Computed values

RuO2(101) (P42/mnm)/Pr2O2Se(0001) (P-3m1) interface, fit 2
functional: r2SCAN+rVV10
remark: this method failed a lab check: work of separation
work of separation per unit area: 1.45 J/m2